## trigonal Sc4CSb2N [P-3m1]
r2SCAN meta-GGA results
colour CIELAB (L*): 77
colour CIELAB (a*): 4
colour CIELAB (b*): 6
colour CIELAB (C*): 7

## BaSr4Co2N4 [P4/ncc]
r2SCAN meta-GGA results
mean electron effective mass: 1.80 electron masses

## monoclinic KAgZrSe3 [P2_1/m]
r2SCAN+rVV10 shifted to the HSE06 gap results
refractive index at long wavelengths: 2.71
electronic permittivity: 7.37
refractive index at 589 nm: 3.24
birefringence at long wavelengths: 0.288
birefringence at 589 nm: 0.680
onset of direct absorption at 1 per μm: 1.63 eV

## cubic Rb2KRhF6 [Fm-3m]
r2SCAN shifted to the HSE06 gap results
refractive index at long wavelengths: 1.50
electronic permittivity: 2.26
refractive index at 589 nm: 1.51
Abbe number: 70
onset of direct absorption at 1 per μm: 8.18 eV
calculated onset above band gap: 3.47 eV